Simulation summary

| Compound | System | Theory | Remark | Decades of uptake selectivity, TiN(100) over SiO2, at 150 °C | Decades of uptake selectivity, TiN(100) over SiO2, at 250 °C |
|---|---|---|---|---|---|
| bare (100) face of TiN vs. amorphous SiO2 with 4.1 OH per nm² | initial uptake of Mo(C6H6)2 after the inhibitor bis(dimethylamino)dimethylsilane (100 Pa; a layer with a one-molecule gap in each cell wherever it stays), precursor gas at 10 Pa | transition-state theory on r2SCAN+rVV10 (no better than guessing on published processes) | this method missed its lab check on sticking probabilities; first steps on ideal surfaces, not a film's selectivity; one patch of a glass that a learned potential made; the slab has a lower form; this approach missed its lab check on selectivity; uptake on SiO2 is rough; uptake on TiN(100) is rough | 8.8 | 7.3 |